DFT results

[r2SCAN+rVV10] HfO2, tetragonal, S.G. P42/nmc, cation sites 3.12% Ba and 3.12% W, cell and ions relaxed to zero stress, single Hf30BaWO64 SQS cell (remark: the tetragonal cell is distorted, and is tetragonal only on average): mean qB(Ba) = 1.53 e, mean qB(Hf) = 2.73 e, mean qB(W) = 3.10 e, mean qB(O) = -1.35 e